DFT results

In the lab, unstrained Mg3Sb2 (hexagonal, P-3m1) shows a band gap of 0.82 eV. Within LDA (VWN), anti-La2O3-type Mg3Sb2 (+0.8% uniaxial strain along [0001]) (remark: doubtful: the k-points may have missed a band edge, or a crossing of bands) is found to have a calculated energy band gap of 0.21 eV. PdReSe2Te2 (space group Pm, #6) (on the lattice of PtReSe2Te2) was studied in rev-vdW-DF2, where its calculated energy band gap equals 0.00 eV.